Computed values

crystal & system & method & remark & result \\
\hline
isolated slab with 6 metal-atom layers built from bulk P42/nmc ZrO$_2$ in the (101) orientation & 1×2 periodicity, unpassivated, Si substituted for Zr at 1 per 91 Å² cell in cation layer 2 from the surface, orientation indexed to a = 3.6 Å, b = 3.6 Å, c = 5.2 Å & one-shot HSE06 on r2SCAN+rVV10 orbitals and geometries & not checked against measurements & reaction energy for Si doping from alpha-cristobalite, expelling monoclinic-phase ZrO$_2$ 0.721 eV per Si \\
vacuum-separated Hf$_{0.5}$Zr$_{0.5}$O$_2$ (001) slab containing 6 cation planes and constructed from the antipolar orthorhombic structure (space group Pbca) & indexed on a 10.0 × 5.2 × 5.1 Å cell, Hf and Zr in alternate planes, bare, doped with 1 Si for Hf per 53 Å² cell, dopants in the second cation layer & one-shot HSE06 on r2SCAN+rVV10 orbitals and geometries & not checked against measurements & reaction energy for Si doping from alpha-cristobalite, expelling monoclinic-phase HfO$_2$ 0.795 eV per Si \\